Calculated properties

compound  space group  functional  electron effective mass [electron masses]
HfSiC₂  P3m1  DFT-PBEsol  0.81